## Ge4Se3S (P-1), Sn at the Se position (SnSe), an ordered alloy, on the 2i site with 3 Ge neighbours at a mean 2.57 Å
G₀W₀@r²SCAN + r²SCAN+rVV10 relaxation energies results
remark: a charge may not be stable; a lower state may be missing; not converged with the cell's size; not checked against measurements
(0/-) charge transition level above the VBM: 0.88 eV
(-/2-) charge transition level above the VBM: 0.99 eV

## one adsorbed Fe atom on the bare (100) surface of TaC
r²SCAN+rVV10 results
nearest-neighbor C distance at the lowest-energy site: 1.85 Å
adsorption height at the most stable site, measured from the clean surface's topmost atom: 1.74 Å
Bader charge at the most stable site: 0.07 e
Hirshfeld spin moment (absolute value) of the adsorbed atom at its global-minimum adsorption site: 3.29 μB

## the reaction AlCpI* → Al(Cp)* + I* on Al/Cu-terminated θ-CuAl2(101)
RPBE//rev-vdW-DF2 results
remark: the top lies below the separated reactants or products
transition-state energy relative to the adsorbed reactant: -0.01 eV

## alpha-quartz silica (P3221), pair made of interstitial F and S at the O position (F_i–S_O), charge 0, spin 1/2, about C1 symmetry, nucleus: S with 1 Si at 2.09 Å, part of the defect and with the most spin
HSE results
remark: the isotropic part lacks core polarization
isotropic ³³S hyperfine constant: 15.7 MHz
uniaxial hyperfine constant (A∥ − a)/2 of sulfur-33: 83.3 MHz